Calculated properties

Crystal & Symmetry & Case & Theory & Remark & Result & experimental value \\
\hline
TaSi5C4Ge2 & P3m1, trigonal & - & SevenNet-0 (machine-learned potential) & - & lowest optical phonon at the zone centre (negative if imaginary) -28.69 cm⁻¹ & - \\
C1b NiMnSb & - & +2.4% [001] uniaxial strain & GGA-PBEsol & - & density 7.885 g/cm³; mean distance to the nearest neighbour 2.526 Å; shortest distance from Mn to its first shell of neighbours 2.526 Å; longest distance from Mn to its first shell of neighbours 2.526 Å; mean transverse strain -0.780 % & unstrained NiMnSb (C1_b half-Heusler, F-43m): density 7530 kg/m³ \\
Ag & C2/m & -2.4% biaxial strain in the (001) plane & SCC-DFTB (tight binding) & - & density of states within about 0.2 eV of the Fermi level 0.338 states/eV per atom; mean Fermi velocity 11.72 10⁵ m/s; energy relative to the unstrained cell 3.649 meV/atom; mean in-plane stress, positive in tension -1.206 GPa & - \\
CuPt-ordered GaP0.5As0.5 & - & - & PET-OMAD-S (machine-learned potential) & - & volume 21.4 Å³ per atom & - \\
alpha-CsCrCl3 & P63/mmc, hexagonal & spin-restricted & GGA-PBE & - & density of states within about 0.2 eV of the Fermi level 1.967 states/eV per atom & - \\
MgNi3O4 & R-3m & at 1.5 GPa & GGA-PBEsol & - & lattice constant a 5.840 Å; lattice constant c 7.128 Å; density 6.256 g/cm³; mean distance to the nearest neighbour 2.062 Å; shortest distance from Ni to its first shell of neighbours 2.062 Å; longest distance from Ni to its first shell of neighbours 2.062 Å & - \\
HfZr3C2N2 & Cm & -4.5% biaxial strain in the (001) plane & LDA & doubtful: the k-mesh, or the interpolation on it, may be too coarse & density of states within about 0.2 eV of the Fermi level 0.249 states/eV per atom & - \\
ordered Zn0.5Cd0.5Al2Se4 & C2, monoclinic & - & r²SCAN & - & volume 25.1 Å³ per atom & - \\
ordered Cd0.4Zn0.6S0.8Se0.2 & R3m, rhombohedral & - & PET-OMAD-S (machine-learned potential) & - & volume 22.0 Å³ per atom & - \\
In3GaSe2S2 & P3m1 & +3% biaxial strain in the (0001) plane & GW (G₀W₀@PBE) & - & calculated smallest direct gap 0.380 eV & - \\
KNiPS4 & P42/mnm, tetragonal & (001) biaxial strain, ε = +1% & PET-OMat-S (machine-learned potential) & - & volume 28.4 Å³ per atom & - \\
Li4CaSe2I2 & P4/mmm, tetragonal & - & PBE+SOC & doubtful: it includes the strain energy of another functional's geometry & formation energy -1.34 eV per atom & - \\
ordered Hg0.25Zn0.75Se & Cm, monoclinic & - & MACE-MPA-0 (machine-learned potential) & - & shear modulus (Hill average) 20.01 GPa; Young's modulus (Hill average) 53.13 GPa; Poisson's ratio (Hill average) 0.328; longitudinal speed of sound in a polycrystal 3.663 km/s; transverse speed of sound in a polycrystal 1.854 km/s; elastic Debye temperature 210.5 K & - \\
ordered CeTe0.5S0.5 & P4/mmm, tetragonal & (100) biaxial strain, ε = +1% & GGA-PBEsol & - & lattice constant c 6.025 Å; density 6.815 g/cm³; mean distance to the nearest neighbour 2.983 Å; shortest distance from S to its first shell of neighbours 2.983 Å; longest distance from S to its first shell of neighbours 3.013 Å; strain normal to the (100) plane -0.736 % & - \\
TiTaCN & Cm, monoclinic & - & GGA-PBE & - & density of states within about 0.4 eV of the Fermi level 0.335 states/eV per atom & - \\
HfSiC2 & P3m1, trigonal & - & r²SCAN & - & volume 13.1 Å³ per atom & - \\